RbGeBi in P63mc / N12 / formation energy per atom: -0.1 eV atom⁻¹
TiTe2 in P63mc / MS-B86bl (remark: doubtful: it includes the strain energy of another functional's geometry) / formation energy per atom: -0.7 eV atom⁻¹; vs experiment: TiTe2 (P-3m1): formation enthalpy = -50.9 kcal/mol
AlGaCo4Ti2 in I-4m2 / MS-B86bl (remark: doubtful: it includes the strain energy of another functional's geometry) / formation energy per atom: -0.5 eV atom⁻¹
CoAu3Al4 in P-3m1 / PET-OMat-S (machine-learned potential) / formation energy per atom: -0.3 eV atom⁻¹